First-principles data

optB88-vdW//rev-vdW-DF2 gives bond scission in Mo(NH3)(PF3)* to give Mo(NH3)* and PF3* on a β-Mo2N(001) slab terminated by Mo and N atoms (remark: the same calculation in rev-vdW-DF2 missed its lab check; only an estimate, as no saddle converged; the top lies below the separated reactants or products) an E_a from the adsorbed reactant of -0.03 eV.
RPBE//rev-vdW-DF2 predicts that the reaction CHCHCHC* → CHCHCC* + H* on Al/Cu-terminated η2-CuAl(001) (axes b < c < a) has an E_a from the adsorbed reactant of 1.95 eV.
rev-vdW-DF2 predicts that the reaction SiHCl* → SiH* + Cl* on Si/Ti-terminated C54-TiSi2(131) (axes a < b < c) (remark: this method missed its lab check; the saddle has no imaginary mode on a rigid slab) has an E_a from the adsorbed reactant of 0.00 eV.
optB88-vdW//rev-vdW-DF2 predicts that AlH2(CH3)* dissociating to AlH(CH3)* + H* on Al/Cu-terminated θ-CuAl2(101) (remark: the same calculation in rev-vdW-DF2 missed its lab check) has an E_a from the adsorbed reactant of 0.23 eV and an apparent activation energy relative to the gas-phase reactant of -1.36 eV.
rev-vdW-DF2 gives breakdown of CCHCHCCO already adsorbed on platinum (111) into CCHCHC* and CO* (remark: this method missed its lab check) an E_a from the adsorbed reactant of 0.77 eV.
RPBE//rev-vdW-DF2 predicts that dissociation of adsorbed H2 into 2 adsorbed H on Ru(0001) precovered with 1.9 N,N'-dimethylacetamidinate per nm² (1.59 nm² cell, Me-amd: N,N'-dimethylacetamidinate) (remark: the top lies below the separated reactants or products) has an E_a from the adsorbed reactant of -0.15 eV, a reverse reaction barrier with respect to separately adsorbed products of 0.93 eV and an apparent activation energy relative to the gas-phase reactant of -0.28 eV.
r²SCAN+rVV10//rev-vdW-DF2 gives the reaction MoH2Cp2* → MoH2(Cp)* + (Cp)* on Si-terminated tetragonal MoSi2(112) precovered with 4.8 CH3 per nm² (slab area 1.65 × 10⁻¹⁴ cm² per cell) (remark: the same calculation in rev-vdW-DF2 missed its lab check on clean surfaces' barriers; the surface itself rearranges; the layer rearranges into a higher form than its reference, and a lower one may exist; DFT didn't follow the whole path) an E_a from the adsorbed reactant of 2.78 eV and an apparent activation energy relative to the gas-phase reactant of 2.28 eV.
rev-vdW-DF2 predicts that the reaction TiF4* → TiF3* + F* on Al-terminated Al3Ti(110) precovered with 5.7 C2H5 per nm² (1.4 nm² cell) (remark: this method missed its lab check on clean surfaces' barriers; the surface itself rearranges; the layer rearranges into a higher form than its reference, and a lower one may exist; an adsorbed state may be short-lived; the barrier may be too high, as the path starts above the reactants' lowest state; the saddle has no imaginary mode on a rigid slab) has an E_a from the adsorbed reactant of 0.69 eV.
r²SCAN+rVV10//rev-vdW-DF2 gives the SiH2I2* → SiHI2* + H* reaction on tmm-precovered (2.1 tmm/nm²) RuSi(110) of CsCl type with Ru/Si termination (0.97 nm² cell, tmm: trimethylenemethane) (remark: the same calculation in rev-vdW-DF2 missed its lab check on clean surfaces' barriers; the surface itself rearranges; the layer rearranges into a higher form than its reference, and a lower one may exist; it may split as it lands; the barrier may be too low, as DFT didn't follow the whole path) an E_a from the adsorbed reactant of 0.13 eV.
rev-vdW-DF2 gives CNH(a) → CN(a) + H(a) on Ti5Si3(0001)-Si/Ti (remark: this method missed its lab check; the program warned about an electronic state; an adsorbed atom has sunk below the surface) an E_a from the adsorbed reactant of 0.03 eV.
r²SCAN+rVV10//rev-vdW-DF2 gives the reaction Ir(C2H4)2(acac)* → Ir(CH3C(O)CC(CH3)O)(C2H4)2* + H* on Ir(111) precovered with 5.6 NH per nm² (1.61 nm² cell, acac: acetylacetonate) (remark: the same calculation in rev-vdW-DF2 missed its lab check on clean surfaces' barriers; the layer has a lower arrangement that the search missed; the layer rearranges into a higher form than its reference, and a lower one may exist; the search may have missed a lower arrangement of the layer) an E_a from the adsorbed reactant of 1.26 eV, an apparent activation energy relative to the gas-phase reactant of -0.78 eV and a difference in gas-referenced transition-state energy between the covered and clean surfaces (covered − clean) of 1.61 eV.
RPBE//rev-vdW-DF2 gives dissociation of adsorbed PH3 into PH2* and H* on Si-terminated Mo5Si3(110) an E_a from the adsorbed reactant of 0.03 eV and an apparent activation energy relative to the gas-phase reactant of -0.76 eV.